First-principles data

N_O defect in a-In-Zn-O (In/Zn = 1/3), site-averaged by DD-PBE0 (remark: a learned potential made the glass; not checked against measurements, and a related check on crystals missed) → (+/-) thermodynamic transition level below the conduction band edge 0.94 eV, (+/-) thermodynamic transition level above the valence band edge 1.82 eV
one CH4 molecule on free-standing graphene with a six-atom hole (one ring) whose 6 rim atoms each carry one H by HSE06-D3(BJ) on r²SCAN+rVV10 geometries (remark: r2SCAN+rVV10 missed its lab check on the few such cases measured) → physisorption energy (negative if bound) -0.174 eV
porous OSG (SiCOH) with CH3/Si = 2/3 (Si27C18O45H54 cell), one CO2 molecule by transition-state theory on r²SCAN on r²SCAN+rVV10 geometries (remark: not checked against measurements; the glass is a bond-switching model; may hold only below about 10^5 Pa; uncertain by an order of magnitude or more; a real film may be far more permeable; in some cells the gas only turns or shifts at the saddle, or the top is approximate, as no saddle converged, or a lower path may be missing, or one of the path's saddles is unconfirmed, so the barrier may be too low) → base-10 logarithm of the dilute-gas permeability P in mol/(m s Pa) at 25 °C, median across 5 cells -13.7
InGaZnO4 quenched into the amorphous state at 270 K ps⁻¹, In atom (with a share of the trapped electrons; neighbours O at 2.12, 2.19, 2.27, 2.34 and 2.37 Å; nearest metal Ga at 2.76 Å; 2.04 Å from the defect) at an O vacancy (charge 0; the missing O was bonded to 2 In and 1 Ga; nearest metals Ga at 1.1 Å, In at 2.0 Å, In at 3.0 Å, Zn at 3.2 Å and In at 3.6 Å) by r²SCAN ΔSCF (remark: not checked against measurements; a learned potential made the glass; includes a lasting rearrangement of the glass) → In 3d core-level binding energy shift relative to the In average in the defect-free film -0.20 eV
initially bare InP(110), after adsorbing 6.1 HF per nm², 1.47 nm² cell by RPBE//r²SCAN+rVV10 (remark: r2SCAN+rVV10 missed its lab check on level shifts) → shift of the vacuum level from the unmodified surface, relative to the potential deep in the slab 0.48 eV
a-HfO2 slab with 6.7 surface OH per nm², reaction [C5H7O2]* + Ru(EtCp)2 → EtCp* + [C5H7O2]Ru(EtCp)* (Ru(EtCp)2 = bis(ethylcyclopentadienyl)ruthenium) at a full inhibitor layer of acetylacetone (enol) (bound by Hacac + OH* → C5H7O2* + H2O; 3.3 per nm²), less one molecule per cell,, in-plane cell area 1.19 nm² by optB88-vdW//r²SCAN+rVV10 (remark: not checked against measurements; crowded by its periodic images; from a constrained structure, not a true saddle; one patch of a glass that a learned potential made) → reaction barrier from the adsorbed state 4.96 eV
gas-phase dissociative ionization e⁻ + SiPhF3 → SiPhF2⁺ + F + 2 e⁻ by PBE0-D3(BJ)//ωB97X-D3(BJ) (remark: not checked against measurements) → 0 K thermochemical threshold energy 13.85 eV
H-covered Si0.5Ge0.5(100)-(2×1) in which both atoms of every dimer carry one H each, reaction Ge-H* + Ru(tmm)(CO)3 → Ge-Ru(CO)3(tmm·H)* (Ru(tmm)(CO)3 = tricarbonyl(trimethylenemethane)ruthenium), surface cell area 1.22 nm², p = 10 Pa by transition-state theory on HSE06-D3(BJ)//r²SCAN+rVV10 (remark: r2SCAN+rVV10 missed its lab check on sticking probabilities; from a constrained structure, not a true saddle; one random arrangement of the alloy; with estimated vibrations) → log10 of the net rate per site in s⁻¹ at 150 °C, ignoring competing reactions -12.6, log10 of the net rate per site in s⁻¹ at 250 °C, ignoring competing reactions -10.4, log10 of the net rate per site in s⁻¹ at 350 °C, ignoring competing reactions -8.8, log10 of the net rate per site in s⁻¹ at 450 °C, ignoring competing reactions -7.6
reaction Rh(MeCp)(chd)* + O* → Rh(cyclo[CH2CHCHCHCHCH])(MeCp)* + OH* on Rh(111), chd: 1,3-cyclohexadiene by harmonic transition-state theory on rev-vdW-DF2 (remark: this method missed its lab check on barriers) → lg(kf/s⁻¹) at 200 °C, site-normalised, unit coverages 0.8, lg(kf/s⁻¹) at 300 °C, site-normalised, unit coverages 2.8, lg(kf/s⁻¹) at 400 °C, site-normalised, unit coverages 4.3, log10 of the backward rate constant in site⁻¹ s⁻¹ at 300 °C and unit coverages -14.6
Ge dangling bond backed by two Ge atoms and one Si atom near the interface of SiO2 on Si0.25Ge0.75(001) at its own lattice constant, 0.5 Å into the Si0.25Ge0.75 from interface 2, total charge +1, reaction: Ge-H + H on an anion → bare Ge + H2 by r2SCAN (remark: one path at one site in one model; only H's modes are counted; the same calculation in HSE06 missed its lab check) → ΔZPE of the forward barrier for H -0.146 eV, ZPE(TS) − ZPE(initial state), D isotope -0.104 eV, ZPVE correction to the reverse reaction barrier with H -0.019 eV, zero-point vibrational energy correction to the reverse activation barrier, deuterium isotope -0.014 eV, reaction-energy shift from zero-point motion for ¹H -0.127 eV, reaction ZPE change, products minus reactants, with D -0.090 eV
Pt2Al3 (space group P-3m1), interstitial O by LAK + defect scattering theory (remark: not checked against measurements) → isotropic average of the dilute-limit defect resistivity per at.% 28.4 μΩ cm per at.%
Rh adatom on the Si-terminated (001) surface of MnP-type RhSi, bulk-terminated, minimum-surface-energy termination by RPBE (remark: not checked against measurements; its lowest form is Si vacancy plus Si adatom plus Rh adatom; may depend on the cell's size; may not be converged with the cell's size; this ideal face wouldn't be stable in equilibrium) → E_f^eff at 300 °C (relative to stoichiometric bulk) 0.15 eV